With r²SCAN, we obtain for PrRhS3 [Pnma] a B0 of 98 GPa. With r²SCAN, we obtain for niobium chromium antimonide (Nb4CrSb4) [I4/m] a B0 of 88 GPa. Calculations on NaLa6O9 [R-3m] with r²SCAN yield a B0 of 82 GPa. Calculations on W2Be17 [R-3m] with r2SCAN+rVV10 yield a B0 of 157 GPa. Calculations on Ba2PdGe [P21/m] with r²SCAN yield a B0 of 34 GPa. Calculations on lanthanum palladium antimonide (LaPdSb) [P6_3/mmc] with r2SCAN+rVV10 yield a B0 of 89 GPa. With r²SCAN, we obtain for MgSc6C2O6 [Fmmm] a B0 of 161 GPa. Calculations on CdIn2Se2S2 [F-43m] with r²SCAN yield a B0 of 66 GPa. Calculations on vanadium tungsten oxide (VWO5) [C2/m] with r2SCAN+U+rVV10 yield a B0 of 143 GPa. With r²SCAN, we obtain for the Ni-Pt compound NiPt [I4_1/amd] a B0 of 233 GPa. With r²SCAN, we obtain for CuSi2N3 [Cmc2_1] a B0 of 140 GPa. With r²SCAN, we obtain for potassium vanadium oxide (K2V2O5) [Pbam] a B0 of 39 GPa. Calculations on Zr2N2Te [C2/c] with r²SCAN yield a B0 of 96 GPa. Calculations on tau-Co23B6 with r²SCAN yield a B0 of 232 GPa. Calculations on Hf9Si8N16 [P6_3/mcm] with r²SCAN yield a B0 of 176 GPa. With r²SCAN, we obtain for BaCaH4 [P4/nmm] a B0 of 36 GPa. With r2SCAN+rVV10, we obtain for RbNaAgSbSe4 [I-4] a B0 of 26 GPa. With r²SCAN, we obtain for CeCo2P2 [P4/nmm] a B0 of 162 GPa. With r²SCAN, we obtain for RhPd3Si2 [P-62m] a B0 of 199 GPa. With r²SCAN, we obtain for Hf8O15F2 [P-1] a B0 of 144 GPa. Calculations on Ta28HgTe4Se4 [P-42m] with r2SCAN+rVV10 yield a B0 of 46 GPa. Calculations on Si2SeS3 [C2] with r²SCAN yield a B0 of 17 GPa. With r²SCAN, we obtain for copper molybdenum oxide (Cu4Mo5O17) [P-1] a B0 of 86 GPa. With r²SCAN, we obtain for the Cr-Fe-Sn compound CrFeSn4 [I422] a B0 of 72 GPa. With r²SCAN, we obtain for HoZnPO [R-3m] a B0 of 112 GPa. With r²SCAN, we obtain for cubic Ti3Sb a B0 of 120 GPa. Calculations on mercury cadmium palladium telluride (HgCdPd4Te12) [P-1] with r2SCAN+rVV10 yield a B0 of 59 GPa. Calculations on titanium gallium aluminum silicide (Ti2GaAl4Si) [Cmmm] with GGA-PBEsol yield a B0 of 119 GPa. With r²SCAN, we obtain for indium aluminum phosphide (In2Al3P5) [Cmc2_1] a B0 of 81 GPa. Calculations on Sr29La2O32 [I4/mmm] with r²SCAN yield a B0 of 92 GPa. With r²SCAN, we obtain for LiWSbO6 [P-42_1m] a B0 of 121 GPa. Calculations on Ni3GaAlSi4 [Imm2] with r²SCAN yield a B0 of 160 GPa.